Ag3Bi2GeTe6 [C2/m] was studied in r²SCAN+rVV10, where its electrons per atom (filled shells, Ag 4d) equals 9.9, its band centre from the Fermi level (filled shells, Ag 4d) equals -4.22 eV, its electrons per atom (filled shells, Bi 6s) equals 1.9, its band centre from the Fermi level (filled shells, Bi 6s) equals -10.96 eV, its electrons per atom (filled shells, Bi 6p) equals 2.6 and its electrons per atom (filled shells, Ge 4s) equals 1.8.

C7H12N4O5 [P21] was studied in r²SCAN+rVV10, where its hole mass (at 20° from [10−1]) equals 17 m_e, its hole mass (along b) equals 26 m_e and its hole mass (at 7° from [101]) equals 31 m_e.

Within r2SCAN, ZnBaTl2F6 [R-3] is found to have a calculated least direct gap of 4.65 eV and a calculated band gap with spin-orbit coupling of 4.40 eV.

V2Co2PbO8 [I41cd] was studied in r²SCAN+U, where its elastic constant (C11) equals 155 GPa, its elastic constant (C12) equals 57.5 GPa, its elastic constant (C13) equals 60.7 GPa, its elastic constant (C33) equals 144 GPa, its elastic constant (C44) equals 48.0 GPa and its elastic constant (C66) equals 46.7 GPa.

In2Rh4MgSc [P4/mmm] was studied in r2SCAN, where its states at the Fermi level per eV per atom of its element (Sc 3d) equals 0.19, its states at the Fermi level per eV per atom of its element (Rh 4d) equals 0.26, its states at the Fermi level per eV per atom of its element (In 5s) equals 0.030 and its states at the Fermi level per eV per atom of its element (In 5p) equals 0.15.

Within r2SCAN, AgSc2Y [Immm] is found to have a wavelength (dip in reflectance) of 670 nm and a reflectance (dip in reflectance) of 49 %.

Y3CmS6 [P21/m] was studied in r2SCAN, where its distance to the next valence band of its spin equals 0.35 eV.

Zn4Pt2Rh [I4/mmm] was studied in r2SCAN, where its mean Bader charge (Rh) equals -0.52 e, its mean Bader charge (Pt) equals -0.83 e and its mean Bader charge (Zn) equals 0.55 e.

Within r2SCAN, Pd4La2Ge3P [P-4m2] is found to have a permittivity at 633 nm (ε1) of 0.05 and a permittivity at 633 nm (ε2) of 13.

Ga4Au3RhLa2 [P-4m2] was studied in r2SCAN, where its absorption of a small sphere in water (400 to 700 nm) equals 22 μm²/μm³ and its absorption of a small sphere in water (700 to 1350 nm) equals 5.7 μm²/μm³.

Within HSE06, CrZn2MgN4 [Pmn21] is found to have a calculated band gap of 2.2 eV.

Within r2SCAN, Au2Sr3P4 [C2/m] is found to have a unscreened plasma energy of free electrons of 2.97 eV, a least unscreened plasma energy over polarisations of 1.19 eV, a lowest plasmon of 13.79 eV, a sunlight absorbed by an opaque piece of 59 %, a daylight through a 10 nm film of 37 % and a width of hyperbolic range of 0.39 eV.

Within r²SCAN+rVV10, InSb3 [P4/nmm] is found to have a states at the Fermi level per eV per atom of its element (In 5s) of 0.062, a states at the Fermi level per eV per atom of its element (In 5p) of 0.087, a states at the Fermi level per eV per atom of its element (Sb 5s) of 0.031 and a states at the Fermi level per eV per atom of its element (Sb 5p) of 0.23.

HfSc [R-3m] was studied in r2SCAN, where its electrons per atom (filled shells, Sc 3d) equals 1.8, its band centre from the Fermi level (filled shells, Sc 3d) equals -1.10 eV, its electrons per atom (filled shells, Hf 5d) equals 3.1 and its band centre from the Fermi level (filled shells, Hf 5d) equals -1.51 eV.

Within r2SCAN, anti-CdI2-type Ta2C is found to have a resistivity times mean free path along worst axis of 24.1 ×10⁻¹⁶ Ω m².

Within r2SCAN, SrZrP2O8 [P-1] is found to have a mean Bader charge (Sr) of 1.72 e, a mean Bader charge (Zr) of 2.78 e, a mean Bader charge (P) of 3.88 e and a mean Bader charge (O) of -1.53 e.

Ni2CoSb [P4/mmm] was studied in r2SCAN, where its magnon bandwidth equals 147 meV.

Fe10LaSi2 [Immm] was studied in r2SCAN, where its electrons per atom (filled shells, Si 3p) equals 3.3 and its band centre from the Fermi level (filled shells, Si 3p) equals -4.01 eV.

C12H12NaO12Y [C2221] was studied in r²SCAN+rVV10 shifted to the HSE06 gap, where its refractive index at 589 nm (along a) equals 1.73, its refractive index at 589 nm (along b) equals 1.82 and its refractive index at 589 nm (along c) equals 1.58.

Within r²SCAN+rVV10, VTlK2Te4 [I-42m] is found to have a nearest neighbours (V–Te) of 2.51 Å, a nearest neighbours (Tl–Te) of 3.21 Å and a nearest neighbours (K–Te) of 3.47 Å.

Within r2SCAN, Co4Ti3Sc [P4/mmm] is found to have a unscreened plasma energy of free electrons of 4.25 eV, a lowest plasmon of 15.35 eV, a sunlight absorbed by an opaque piece of 49 %, a daylight through a 10 nm film of 20 %, a width of hyperbolic range of 0.00 eV and a mean interband ε2 from 800 to 2500 nm of 12.

Y(HSO4)3·H2O [P-1] was studied in r²SCAN + SOC, where its valence spin splitting equals 0.00 meV, its valence spin splitting coefficient α equals 0.00 eV Å, its conduction spin splitting equals 0.00 meV and its conduction spin splitting coefficient α equals 0.00 eV Å.

Ra2Mn(OH)6 [P21/c] was studied in HSE06, where its calculated band gap equals 3.6 eV.

Within r²SCAN+rVV10, Y4GeSe2 [Cmcm] is found to have an electrons per atom (filled shells, Se 4p) of 4.5 and a band centre from the Fermi level (filled shells, Se 4p) of -5.04 eV.

Within r2SCAN, Ti3La6S14 [P3] is found to have a largest spin moment within a sphere of 1.14 μB.

Within r2SCAN, MnEuOTe2 [C2/m] is found to have a resistivity times mean free path along worst axis of 44.5 ×10⁻¹⁶ Ω m² and a spin polarisation of current of 25 %.

Within r²SCAN + SOC, InBaLiF6 [P-31c] is found to have a r2SCAN gap with the coupling of 6.39 eV.

Within r²SCAN+rVV10, ZrAg2TlBr8 [P2/m] is found to have a states at Fermi level with spin-orbit coupling of 0.14 per eV per atom.

CuC5O2N2H3Br [Pmc21] was studied in r²SCAN+rVV10, where its colour CIELAB (L*) equals 40, its colour CIELAB (a*) equals 0.00, its colour CIELAB (b*) equals 3 and its colour CIELAB (C*) equals 3.

Rh2Ni2Zr3As4 [Pm] was studied in r2SCAN, where its elastic constant (C46) equals 2.1 GPa.

NiCo [I41/amd] was studied in r2SCAN, where its absorption of a small sphere in water (400 to 700 nm) equals 12 μm²/μm³ and its absorption of a small sphere in water (700 to 1350 nm) equals 3.8 μm²/μm³.

Ga4In3Ba2Ge [P-4m2] was studied in r2SCAN, where its permittivity at 633 nm (ε1) equals -1.5 and its permittivity at 633 nm (ε2) equals 24.